Computed values

## V2MoO8 [Cmm2], under uniaxial strain of -1.5% in the [010] direction
PBEsol results
lowest optical phonon at the zone centre (negative if imaginary): -160.8 cm⁻¹